* gas-phase dissociation Cu(OEt)⁻ → Cu + OEt⁻: ωB97M-V//ωB97X-D3(BJ) (remark: not checked against measurements) 0 K dissociation energy 1.94 eV
* freestanding HfO2 membrane with (001) faces and 6 cation layers, derived from the antipolar orthorhombic Pbca polymorph, indexed on a 10.0 × 5.2 × 5.0 Å cell, with 2 × (O replaced by 2 F) on each face per 52 Å² cell: LDA on r2SCAN+rVV10 geometries (remark: not checked against measurements) E_surf (mean of both faces, relative to the crystal and free HF and H2O at 0 K) 0.4 J m⁻², total energy referenced to the monoclinic (P21/c) bulk crystal and isolated HF and H2O at T = 0 K 145.4 meV per cation, energy of the uncleaved crystal above the bulk monoclinic phase (space group P21/c) 28.9 meV per cation, ΔE per O → 2 F exchange vs. the bare slab (HF in, H2O out, negative if favorable) -2.571 eV, magnitude of the vacuum potential step across the slab 0.00 eV
* adsorbate-free Rh (111) facet, O atom (bonded to H and C, and to Rh of the surface; donating an H bond to O) of intact adsorbed hexafluoroacetylacetone (enol), coverage 1.01 per nm²: r2SCAN on r2SCAN+rVV10 geometries O Bader charge (ground state) -1.17 e, q_Bader(O) with the core hole (hole charge included) -0.77 e, core-hole-induced increase in the adsorbate's Bader electron count (overestimates CT) 0.67
* InGaZnO4 (P2/m), Ga on Zn's site next to N on O's site, Ga and Zn ordered in rows, charge +1, spin 1/2, on the O site with 2 Ga and 2 Zn at a mean 2.03 Å, about Cs symmetry, nucleus: In with 6 O at 2.14 to 2.22 Å, 3.22 Å from the atom with the most spin: DD-PBE0 on HSE06 geometries (remark: the isotropic part lacks core polarization) ¹¹⁵In isotropic hyperfine constant -21.6 MHz, axial component of the ¹¹⁵In hyperfine tensor, (A∥ − a_iso)/2 -0.33 MHz
* the gas-phase reaction MoCl3(NMe2)2 → MoCl2(NMe2)2 + Cl: CCSD(T)//PBE0-D3(BJ) (remark: a ground state's spin is unsure) bond dissociation energy at 298 K (as an enthalpy) 275.7 kJ/mol
* bimolecular gas-phase addition step CH3OH + MoO2I2 → Mo(OHCH2O)(OH)I2: PBE0-D3(BJ)//ωB97X-D3(BJ) (remark: not checked against measurements) ΔH_rxn at 298 K 7.8 kJ/mol
* α-quartz SiO2 (P3_221), (As_Si–Mg_Si) defect complex, charge 0, spin 1/2, about C1 symmetry, nucleus: Si with 4 O at 1.61 Å, 1.61 Å from the atom with the most spin: hybrid DFT (HSE06) (remark: HSE06, which gave the structure, may spread the hole too far; the isotropic part lacks core polarization) isotropic hyperfine constant a(²⁹Si) 23.5 MHz, ²⁹Si anisotropic hyperfine parameter b (with A∥ = a + 2b) 0.72 MHz
* the reaction Ru(acac)2* + H* → Ru(acac)* + Hacac* on Ru(10-15), Hacac: acetylacetone (enol), acac: acetylacetonate: harmonic transition-state theory on RPBE//rev-vdW-DF2 (remark: close to its periodic image, so may depend on the cell's size) lg(k_f/s⁻¹) at 200 °C, site-normalised, unit coverages 1.0, lg(k_f/s⁻¹) at 300 °C, site-normalised, unit coverages 3.3, lg(k_f/s⁻¹) at 400 °C, site-normalised, unit coverages 4.9, log10 of the backward rate constant in site⁻¹ s⁻¹ at 300 °C and unit coverages 3.9
* amorphous In2O3, In atom (bonded to 5 O at 2.07 to 2.26 Å), defect-free, quenched sample 1: r2SCAN with semicore states (remark: such values missed their lab check, which had only other elements; a learned potential made the glass) ¹¹⁵In quadrupole coupling C_Q (eQV_zz/h) 194 MHz
* Cu2O(100) slab with 5.6 bridge-bonded OH per nm² (native Cu oxide model), reaction O-H* + AlMe2(OiPr) → O-AlMe(OiPr)* + CH4 (AlMe2(OiPr) = isopropoxodimethylaluminium), 1.43 nm² cell: rev-vdW-DF2//r2SCAN+rVV10 (remark: r2SCAN+rVV10 missed its lab check on barriers) E_TS relative to the separated reactants -0.87 eV
* dissociation step Al(N(CH3)2)3F(ad) → Al(N(CH3)2)3(ad) + F(ad) on the Al/Ir-terminated IrAl(110) slab: optB88-vdW//rev-vdW-DF2 (remark: the same calculation in rev-vdW-DF2 missed its lab check) forward activation barrier from the adsorbed reactant 1.01 eV
* wurtzite ZnO (P63mc), N on O's site, net spin 1 μB at charge 0 and 0 μB at charge -1: HISS (remark: this level is far from its measurements; such barriers missed their lab check, and real ones can be far lower) electron capture barrier E_b (classical, CCD, initial charge state q = 0) 0.05 eV, nonradiative electron capture barrier in the Marcus approximation, charge state 0 before capture 0.08 eV, ΔE_b for h⁺ capture (Marcus), initial charge state -1 0.31 eV
* Au(111) under 1.5% of biaxial tension: RPBE work function Φ 4.9 eV
* isolated neutral N–Os atom pair, lowest electronic state found, relative to the separate atoms: scalar-relativistic CCSD(T) (remark: not checked against measurements) interaction energy ΔE_int at 0.2 Å 8344.8 eV, interaction energy ΔE_int at 0.3 Å 3333.6 eV, interaction energy ΔE_int at 0.35 Å 2232.5 eV, interaction energy ΔE_int at 0.4 Å 1538.2 eV, interaction energy ΔE_int at 0.45 Å 1092.1 eV, interaction energy ΔE_int at 0.5 Å 794.2 eV
* 4-layer stack of H-MoTe2 in AbA BaB AbA BaB stacking, sites lettered from the bottom, anions in capitals: DFT-LDA (remark: not checked against measurements) a (fixed at the monolayer value) 3.465 Å, Δφ (electrostatic potential in vacuum, above minus below) 0.0 mV, vertical 2D polarization (up is positive) 0.000 pC/m
* intralayer Se interstitial in freestanding monolayer 2H-WSe2 under 4% biaxial tensile strain: dielectric-dependent range-separated hybrid r2SCAN stable defect charge q (E_F = midgap) 0.00 e, highest accessible stable charge state q 1 e, most negative stable charge state -1 e
* adsorbed P2 on Si-terminated CoSi2(111): RPBE//rev-vdW-DF2 (remark: the same calculation in rev-vdW-DF2 missed its lab check; some starts fell apart, so it may be short-lived) formation energy with PH3(g) and H2(g) as reference states -0.93 eV
* Sr-doped orthorhombic Pbcn HfO2 with 3.12% of cation sites doped and charge-compensating O vacancies on 1.56% of O sites, stress-free, one quasi-random Hf31SrO63 cell: r2SCAN+rVV10 volume/cation 36.41 Å³
* bare Si0.5Ge0.5(100), with buckled dimers (p(2×2)), surface Si atom (bonded to 3 Ge, and to C of the adsorbate; 0.4 Å below the adsorbate-free surface's top heavy atom) beside reacted AlEt3 (split into C4H10Al (on Ge) and C2H5 (on Si)), coverage 0.82 per nm²: r2SCAN+rVV10 (remark: one random arrangement of the alloy; other products may be lower) distance from Si to its nearest bonded Ge neighbour 2.40 Å, max. Si-Ge bond distance 2.44 Å, substrate–adsorbate bond distance d(Si–C) 1.89 Å
* the aqueous cleavage of the Si-Ge bond of SiH(SiH3)2-GeH3 (a cluster model of SiGe) by OH⁻, 3 further explicit waters, etchant at 1 mol/L, associative path: ωB97M-V/SMD//B3LYP-D4 (remark: this method missed its lab check; the change with temperature is unreliable; ωB97M-V's barriers for Ge and SiGe are far above those from measured etch rates) activation free energy at 80 °C (largest rise from the reactants or any earlier minimum) 67.1 kJ/mol, log10 k (Eyring, per bond, k in s⁻¹, 80 °C, 1 M etchant) 2.9
* amorphous oxide with a metal composition of In:Ga:Zn = 4:1:1, O atom (bonded to 4 In; to 3 In without the defect; 2.67 Å from the defect) at an O vacancy holding one H (charge +1; as H on metal; the missing O was bonded to 4 In; nearest metals In at 2.0 Å, In at 2.1 Å, In at 2.2 Å, In at 2.8 Å and In at 3.7 Å): HSE06 on r2SCAN geometries (remark: such values missed their lab check; a learned potential made the glass) ¹⁷O C_Q -2.75 MHz
* beta-Si3N4 (P63/m), Sc on Si's site, net spin 1 μB at charge 0 and 0 μB at charge -1: DD-r2SCAN (remark: such values missed their lab check) photon energy of vertical emission on electron capture at charge 0, if radiative 4.87 eV, vertical optical ionization energy, electron to the conduction band, initial charge state -1 6.60 eV, vertical emission energy for radiative hole capture at charge state -1 0.35 eV, vertical absorption energy for exciting a valence band electron to the defect at charge 0 2.09 eV
* rupture of the Ge–N linkage of Ge(OH)3-NHGe(OH)3, a molecular model of the oxidised germanium nitride surface, by the F⁻ anion in aqueous medium, 3 further explicit waters, etchant at 1 mol/L, associative path: ωB97M-V/SMD//B3LYP-D4 (remark: this method missed its lab check; the change with temperature is unreliable) activation free energy at 80 °C (largest rise from the reactants or any earlier minimum) 64.7 kJ/mol, log10 k (Eyring, per bond, k in s⁻¹, 80 °C, 1 M etchant) 3.3
* indium gallium oxide (amorphous, 1 In per 1 Ga), O atom (bonded to 3 In and 1 Ga at 2.11 to 2.22 Å), defect-free, quenched sample 2: DFT (r2SCAN) (remark: such values missed their lab check; a learned potential made the glass) ¹⁷O C_Q 3.67 MHz, asymmetry η_Q of the quadrupole coupling tensor 0.41